Simulation summary

formula, symmetry, theory, undoped carriers of each sign (300 K) [per cm³], undoped carriers of each sign (600 K) [per cm³], undoped carriers of each sign (900 K) [per cm³]
hexagonal-diamond Ge, P63/mmc, HSE06 with spin–orbit coupling, 7.8e+15, 4.7e+17, 3e+18